Calculated properties

An O atom (bonded to 2 Ga and 1 Zn at 1.87 to 1.90 Å) in amorphous mixed oxide of indium, gallium and zinc in the atomic proportions 1:4:1 (sample 5, generated by quenching, no defect introduced) was studied in HSE06 on r2SCAN geometries (remark: such values missed their lab check; a learned potential made the glass), where its C_Q(¹⁷O) equals 6.91 MHz.
the Si(NH2)3-NH2 + HF reaction in water (Si–N bond breaking, silicon nitride cluster model) (1 M etchant, 6 more waters treated explicitly, associative channel) was studied in ωB97M-V/C-PCM//B3LYP-D4 (remark: this method missed its lab check), where its reactant-complex free energy at 25 °C, referenced to the free reactants equals -1.8 kJ/mol, its first transition-state free energy referenced to the reactants at infinite separation (silicon–fluorine bond formation, 25 °C) equals 31.4 kJ/mol, its free energy ΔG of the reaction intermediate referenced to infinitely separated reactants (adduct, 25 °C) equals -35.0 kJ/mol, its ΔG(isolated reactants → transition state 2) for cleavage of the Si–N bond at 25 °C equals -15.6 kJ/mol and its Gibbs energy ΔG of the post-reactive complex relative to the reactants at infinite separation (25 °C) equals -81.9 kJ/mol.
An O atom (bonded to 4 In; 3.49 Å from the defect) at interstitial H (charge -1; as a hydroxyl; nearest metals Zn at 2.4 Å, Zn at 2.6 Å, In at 2.7 Å, In at 2.8 Å and In at 2.8 Å) in a-In-Zn-O (cation ratio In:Zn = 2:1) was studied in DFT-r2SCAN (remark: such values missed their lab check; a learned potential made the glass; it may ionize in a larger cell; metals trap two of the electrons, and in HSE06 such forms are almost never as stable as charge +1), where its C_Q(¹⁷O) equals 1.90 MHz and its EFG asymmetry parameter η equals 0.84.
A vacancy of Sb next to interstitial H in zinc-blende GaSb in F-43m (charge 0, atom: Ga with 3 Sb at 2.61 Å, 3.1 Å from the defect) was studied in r2SCAN ΔSCF (remark: such values missed their lab check, which had only other elements; one k-point can split like atoms by about 0.3 eV; less sure, as charge may have moved towards the hole), where its Ga 2p BE shift vs. pristine crystal equals 0.29 eV and its ΔE_B(Ga 2p) due to final-state effects (vs. the pristine host) equals -0.19 eV.
the TaI5* → TaI4* + I* step on Al-terminated Al3Ta(110) at a C2H5 precoverage of 5.0 nm⁻² (supercell area of 1.4 nm²) was studied in r2SCAN+rVV10//rev-vdW-DF2 (remark: the same calculation in rev-vdW-DF2 missed its lab check on clean surfaces' barriers; the layer rearranges into a higher form than its reference, and a lower one may exist; any barrier to entering the layer is left out), where its TS energy vs. gas-phase reactant equals -0.43 eV.
the gas-phase bond fission of WCl2Br3 yielding WCl2Br2 + Br was studied in CCSD(T)//ωB97X-D3(BJ) (remark: not checked against measurements; some of this molecule's thresholds have a large triples correction), where its bond strength (BDE, 0 K) equals 2.05 eV.
Within DFT-r2SCAN, Al substituting for Si next to a vacant C site in 4H-SiC in P63mc, No. 186 (hk configuration, C(h) and Si(k) sites, total magnetic moment 1 μ_B for q = 0 and 0 μ_B for q = -1) (remark: the spin is unsure; from an extrapolated curve; such barriers missed their lab check, and real ones can be far lower) is found to have a classical hole capture barrier at charge -1 from the configuration coordinate diagram of 1.34 eV.
A C atom (bonded to 2 H, N and C) of intact adsorbed BuNH2 on hydroxylated anatase TiO2(001), with 4.7 terminal OH per nm² (coverage 0.78 per nm²) was studied in PBEsol ΔSCF on r2SCAN+rVV10 geometries (remark: the real surface's full reconstruction is left out; at best metastable, as a reacted form is lower), where its E_B(C 1s) (adsorbate-free surface E_vac = 0, calibrated to one experimental line) equals 291.38 eV.
Within r2SCAN+rVV10 + harmonic transition-state theory on rescaled r2SCAN geometries and vibrations, migration of the O interstitial in Ta4N5 in I4/m, No. 87 (parallel to [001], where diffusion is fastest) (remark: not checked against measurements; most of the impurity would be trapped at vacancies, so a measured diffusivity would be lower) is found to have a log10 diffusivity (m²/s, T = 100 °C) of -34.8, a log10 diffusivity (m²/s, T = 400 °C) of -22.1, a log10 diffusivity (m²/s, T = 800 °C) of -16.2, an activation energy for diffusion from the Arrhenius slope at 400 °C of 2.11 eV and a log10 of the diffusion pre-exponential factor D_0 (m²/s) at 400 °C of -6.2.
The reaction Zn-O-H* + Ti(OMe)4 → Zn-O-Ti(OMe)3* + MeOH (next cycle's ligand exchange; following O-H* + ZnMe2 → O-ZnMe* + CH4 and then O-ZnMe* + H2O → O-Zn(OH)* + CH4; the grafted Zn is bonded to one O and one OH of the surface) on (101) face of α-cristobalite (SiO2) bearing 4.9 single silanols (≡Si–OH) per square nanometre (cell area 1.63 nm²) was studied in r2SCAN+rVV10 (remark: not checked against measurements), where its reactant adsorption energy (negative if bound) equals -1.84 eV, its E(separated products) − E(separated reactants) equals -0.60 eV, its E(adsorbed products before desorption) − E(separated reactants) equals -1.49 eV and its gaseous product desorption energy equals 0.89 eV.
Within optB88-vdW//rev-vdW-DF2, CHCC(O)CHCHCC_ads on rhodium (100) (remark: the same calculation in rev-vdW-DF2 missed its lab check) is found to have an E_form (ref. CH4(g), H2O(g), H2(g)) of 7.51 eV.
Within HSE06 ΔSCF on r2SCAN+rVV10 geometries, an O atom (bonded to C and Al, and to Al of the surface) of intact adsorbed AlMe2(OiPr) on a-Al2O3 (7.2 F/nm²) (at a coverage of 0.90/nm²) (remark: not checked against measurements; one small patch, and a learned potential made the glass; the surface is metastable, as it has a lower form; a bond of the surface opens) is found to have an O 1s CLS vs. the central O of C–O–Al in gaseous Me2AlOiPr of 1.67 eV.